Computed values

Within PBEsol, the (110) surface plane of Cd2SSe in P4/mmm (8.3 Å thick film) is found to have a surface energy of 0.34 J/m2. The (11-20) surface of FeSb in P63/mmc (6.0 Å film) was studied in PBE, where its work function equals 4.47 eV. CeOPRu in P4/nmm was studied in MACE-MPA-0 (machine-learned potential), where its volume equals 16.1 Å³/atom. V(Co)× in CoGe4Ni in R-3m (supercell size: 24 atoms) was studied in PBEsol, where its density of states within about 0.4 eV of the Fermi level equals 0.437 states/eV per atom. Al4TaTi in Amm2 was studied in LDA, where its density of states within about 0.4 eV of the Fermi level equals 0.448 states/eV per atom. In5GaAs2P4 in Pm was studied in LDA, where its formation energy equals -0.22 eV/atom. Within PBEsol, the (010) surface plane of Ag2Se in Cmcm (7.8 Å thick film) is found to have a mean distance to the nearest neighbour of 2.502 Å, a distance between the film's outermost nuclei of 7.345 Å and a shortest distance between two atoms of 2.474 Å. Within PBEsol, the (100) surface of TeSe in C2 (11.1 Å film) is found to have a work function of 5.24 eV. The (001) surface of rock-salt TiN in Fm-3m (10.6 Å film) was studied in PBE, where its mean distance to the nearest neighbour equals 2.078 Å, its distance between the film's outermost nuclei equals 8.610 Å and its shortest distance between two atoms equals 2.006 Å. The (110) surface plane of CsCl-type CsI in Pm-3m (12.7 Å thick film) was studied in r2SCAN, where its electron affinity equals 0.96 eV. When CsI (Pm-3m) is measured, the electron affinity is 0.1 eV. The (110) surface plane of AlCoCu in F-43m (5.9 Å thick film) was studied in PBEsol (remark: doubtful), where its density of states within about 0.2 eV of the Fermi level equals 0.908 states/eV per atom, its spin polarisation near the Fermi level equals -40.40 % and its largest spin moment on one atom equals 1.397 μB. The (11-20) surface of MnHgSeTe in P3m1 (8.8 Å film) was studied in HSE06 (remark: not the ground state), where its net magnetic moment equals 1.25 μB/atom.